With DFT-HSE06, we obtain for Cs2 F5 Mo1 O1 (I4mm, tetragonal) a cell length a of 6.588 angstrom, a c lattice constant of 9.250 angstrom, a D$_{calc}$ of 3.910 g/cc, a ⟨d$_{NN}$⟩ of 2.182 angstrom, a minimum first-shell coordination distance d$_{min}$ of Mo of 1.688 angstrom and a largest Mo–ligand distance in the first coordination shell of 1.688 angstrom. With DFT-r2SCAN, we obtain for Mo2 Rh3 Ru1 Si2 (I4mm, tetragonal) (-1.6% [110] uniaxial strain) a cell length a of 3.917 angstrom, a c lattice constant of 13.94 angstrom, a D$_{calc}$ of 10.22 g/cc, a ⟨d$_{NN}$⟩ of 2.520 angstrom, a minimum first-shell coordination distance d$_{min}$ of Ru of 2.440 angstrom and a largest Ru–ligand distance in the first coordination shell of 2.440 angstrom.